Computed values

* vapor-phase ligand metathesis of MoO2(C2H5)Br with Zn(C2H5)2 giving MoO2(C2H5)2 and Zn(C2H5)Br: CCSD(T)//ωB97X-D3(BJ) (remark: not checked against measurements) H(products) − H(reactants) at 298 K -28.4 kJ mol⁻¹
* individual V adatom on the (2×1) reconstruction of Si(100) with all dimer atoms singly Cl-terminated: r2SCAN+rVV10 (remark: a lower site may have been missed; the adatom is metastable, as it's lower once it enters or rearranges the surface; may depend on the cell and k-mesh) minimum adatom–Cl distance in the ground-state adsorption geometry 2.51 Å, height h at the preferred adsorption site, above the top atom of the clean surface -0.12 Å, Bader charge in the most favourable adsorption site 1.06 e, abs(m_s) of the adatom from Hirshfeld partitioning, lowest-energy adsorption site 3.15 μ_B